Computed values

cubic CuInIr4O8 (copper indium iridium oxide) [F-43m], +2.4% uniaxial deformation along [110]
functional: MACE-MPA-0 (machine-learned potential)
E(ε) − E(0): 0.863 meV/atom
uniaxial stress (+ tensile, − compressive): 0.997 GPa

BaCu2O2 [I41/amd]
functional: DFT-PBE
lowest zone-center optical phonon frequency (negative if imaginary): 54.65 cm^-1
mean electronic dielectric constant ε_∞: 5.842
directionally averaged long-wavelength refractive index: 2.417

monoclinic ZrSi7C8 [Pm]
functional: DFT-PBEsol
computed direct band gap: 1.728 eV

Ga3P2As [Imm2], on the lattice of In3P2As
functional: GFN1-xTB (tight binding)
modulus of rigidity (Hill average): 26.24 GPa
E_VRH: 59.95 GPa
Poisson's ratio (Voigt–Reuss–Hill average): 0.142
longitudinal wave velocity of the polycrystalline aggregate: 4.213 km/s
polycrystalline transverse sound velocity: 2.721 km/s
Debye temperature from elastic constants: 296.3 K

GeSi2O6 [C2], -2.25% biaxial strain in the (100) plane, other dimensions held
functional: DFT-PBE
average distance from each atom to its closest neighbor: 1.653 Å
min. Si–1NN distance: 1.636 Å
first-shell Si bond distance (max.): 1.645 Å

tetragonal Fe6CoPt intermetallic [P4/mmm], -3.6% uniaxial deformation along [110]
functional: SevenNet-l3i5 (machine-learned potential)
E(ε) − E(0): 4.644 meV/atom
uniaxial stress (+ tensile, − compressive): -3.580 GPa

CsCl-type RuSi [Pm-3m], -2% uniaxial deformation along [110]
functional: DFT-PBE
theoretical density: 8.516 g/cm^3
average distance from each atom to its closest neighbor: 2.511 Å
min. Si–1NN distance: 2.511 Å
first-shell Si bond distance (max.): 2.566 Å
strain averaged over the two transverse directions: 0.755 %
lab value: unstrained RuSi (β, B2, Pm-3m): density 8.5 g/cm³

orthorhombic SiZr3O8 [Pmmm]
functional: DFT-PBE
remark: doubtful: it includes the strain energy of another functional's geometry
E_f: -2.85 eV atom⁻¹

cubic Li3Pt intermetallic [Fm-3m]
functional: PET-MAD-S 1.6 (machine-learned potential)
remark: without LO-TO splitting
highest Γ-point phonon frequency: 438 cm^-1

tetragonal Ag2IBr [P4/mmm]
functional: DFT-r2SCAN
E_f: -0.46 eV atom⁻¹

rock-salt SnSe, under biaxial strain of -2% in the (001) plane
functional: DFT-r2SCAN
E(ε) − E(0): 11.10 meV/atom
average in-plane normal stress (+ tensile, − compressive): -3.404 GPa

tetragonal In6P3As2Sb [P-4m2], at p = 8 GPa
functional: DFT-PBEsol
direction-averaged hole mass m_h (harmonic mean): 0.092 mₑ